Q: What does rVV10 give for PtTaNbS4Se2 (space group Cm)?
A: The electronic density of states near the Fermi level (within about 0.4 eV) is 0.173 states/eV per atom, the Hill-averaged shear modulus G<sub>H</sub> is 22.15 GPa, the Hill-averaged Young's modulus is 57.07 GPa, the highest phonon frequency at q = 0 for the cell used in the calculation is 358.6 cm-1, the PtNb<sub>2</sub>S<sub>4</sub>Se<sub>2</sub>–PtTa<sub>2</sub>S<sub>4</sub>Se<sub>2</sub> mixing energy (C2/m endmembers as reference) is -0.224 meV atom⁻¹ and the Poisson's ratio ν<sub>H</sub> in the Hill approximation is 0.288.

Q: What does HSE06 give for Nb substituting for In (site 1 of 2) in InSb-IV (space group Cmcm) (1 in 12) (remark: doubtful: a missing or small moment may come from starting with too little spin, or none)?
A: The electronic density of states near the Fermi level (within about 0.4 eV) is 0.372 states/eV per atom.

Q: What does r2SCAN+D3(BJ)-ATM+SOC give for Sc<sub>4</sub>As<sub>3</sub>Te (space group Cmmm)?
A: The electronic density of states near the Fermi level (within about 0.4 eV) is 0.292 states/eV per atom.

Q: What does r2SCAN+SOC give for neutral titanium on the tin site in Ti<sub>2</sub>NbSn (space group P4/mmm) (32-atom host supercell)?
A: The electronic density of states near the Fermi level (within about 0.4 eV) is 0.935 states/eV per atom.

Task: estimate the LDA result for RuNi<sub>6</sub>Zn (space group P4/mmm).
Answer: electronic density of states near the Fermi level (within about 0.4 eV) 1.420 states/eV per atom

Task: estimate the HSE06 result for tin substituting for arsenic in Pt<sub>5</sub>NiAs (space group Pmmm) (site fraction 1/4).
Answer: electronic density of states near the Fermi level (within about 0.4 eV) 0.368 states/eV per atom, total magnetization of the cell 0.000 μ_B and highest spin moment of any atom 1.602 μ_B

Q: What does SG4 give for indium substituting for gallium in LaPdGa (space group P31m) (site fraction 1/9)?
A: The electronic density of states near the Fermi level (within about 0.4 eV) is 0.636 states/eV per atom.

Q: What does PBEsol+SOC give for EuAuZn2Ge (space group Fmm2)?
A: The electronic density of states near the Fermi level (within about 0.4 eV) is 1.160 states/eV per atom, the highest spin moment of any atom is 6.438 μ_B and the magnitude of the largest atomic orbital magnetic moment is 0.489 μ_B.

Q: What does HSE06 give for LaNi<sub>3</sub>Cu<sub>2</sub> (space group P6/mmm)?
A: The electronic density of states near the Fermi level (within about 0.4 eV) is 0.355 states/eV per atom.

Task: estimate the PBEsol result for a neutral tin vacancy defect (site 1 of 6) in Sn<sub>3</sub>Ge<sub>4</sub> (space group Cm) (42-atom host supercell) (remark: doubtful: it relaxed to a cell whose proportions differ from the given one's by over 8%).
Answer: electronic density of states near the Fermi level (within about 0.4 eV) 0.216 states/eV per atom

Q: What does optPBE-vdW give for Ba<sub>8</sub>ZnGa<sub>2</sub> (space group P-1)?
A: The electronic density of states near the Fermi level (within about 0.4 eV) is 1.090 states/eV per atom.

Task: estimate the LDA result for Y<sub>2</sub>Ni<sub>4</sub>AuAs<sub>3</sub> (space group P-4m2).
Answer: electronic density of states near the Fermi level (within about 0.4 eV) 0.613 states/eV per atom